Hf3Co2Pd13Sn2 (C2/m)
functional: PBEsol
formation energy per atom: -0.6 eV/atom